{"formula": "HfZrO₄", "sg": "Pc, #7", "case": "strontium-on-hafnium substitution, polar orthorhombic phase, Hf and Zr in alternate (001) planes, charge 0, atom: Hf with 8 O at 1.99 to 2.58 Å, 3.7 Å from the defect", "xc": "r2SCAN meta-GGA", "Hf Bader charge q (ground state) [e]": 2.63, "change in Hf Bader charge relative to the perfect crystal [e]": -0.03}
{"formula": "m-HfO₂", "case": "niobium-on-hafnium substitution adjacent to a zirconium-on-hafnium substitution, charge +1", "xc": "r2SCAN meta-GGA", "Bader effective charge of an individual Hf atom at a distance of 4.4 Å from the defect center [e]": 2.65, "Bader effective charge of an individual Hf atom at a distance of 4.6 Å from the defect center [e]": 2.66}